crystal & space group & case & method & remark & result \\
\hline
tetragonal K$_{2}$SeI$_{4}$ & I4/mmm & - & r2SCAN & - & computed energy band gap 1.64 eV \\
rhombohedral SnSc$_{2}$P & R$\bar{3}$m & - & HISS & - & θ$_{D}$ from elastic constants 377.3 K \\
cubic InPd & Pm$\bar{3}$m & under uniaxial strain of +1.6% in the [110] direction, other dimensions fixed & r2SCAN & - & avg. NN distance r$_{NN}$ 2.829 Å; shortest bond length from In to its first coordination sphere 2.829 Å; distance from indium to the furthest atom in its first coordination sphere 2.859 Å \\
rhombohedral ordered InAs$_{0.8}$Sb$_{0.2}$ & R3m & +0.75% uniaxial deformation along [11$\bar{2}$0] & PBEsol & - & computed energy band gap 0.00 eV \\
ZrAg5Sb & P4/mmm & - & HSE06 & - & formation energy 0.20 eV/atom \\
tetragonal AlBP$_{2}$ & P$\bar{4}$m2 & -1% (001) biaxial strain & PBEsol & without LO-TO splitting & highest-frequency Γ mode without LO–TO splitting 675 cm-1 \\
cubic In$_{4}$N$_{3}$P & P$\bar{4}$3m & - & AM05 & - & computed energy band gap 0.00 eV \\
tetragonal AuNbTi & P4/nmm & +0.8% uniaxial deformation along [100] & MACE-MPA-0 (machine-learned potential) & - & E$_{strain}$ 0.396 meV/atom; uniaxial stress (tension positive) 0.902 GPa \\
trigonal CoIrYO$_{6}$ & P312 & - & MACE-MPA-0 (machine-learned potential) & not the ground state & mean atomic volume 12.2 Å³/atom \\
hexagonal Sn$_{2}$Rh$_{3}$Ca & P6mm & - & r2SCAN & doubtful & electronic DOS in a window of about ±0.2 eV centered on the Fermi energy 0.443 states/eV per atom \\
As4Se3O4 & Amm2 & - & WC & - & electronic DOS in a window of about ±0.4 eV centered on the Fermi energy 0.092 states/eV per atom \\
monoclinic Mn$_{3}$MgOTe$_{3}$ & C2 & - & r2SCAN & - & electron effective mass m* 0.44 m_e \\